First-principles data

Task: estimate the SevenNet-0 (machine-learned potential) result for AlIn<sub>2</sub>N<sub>2</sub>P in I-4m2, no. 119 (remark: doubtful: it relaxed to a cell whose proportions differ from the given one's by over 8%).
Answer: mean atomic volume 17 Å³/atom

Q: What does DFT-PBE give for InGaN2 in P-4m2 (-2% biaxial strain in the (110) plane)?
A: The total energy per atom referenced to zero strain is 6.793 meV atom⁻¹ and the half-trace of the in-plane stress tensor (compression negative) is -3.912 GPa.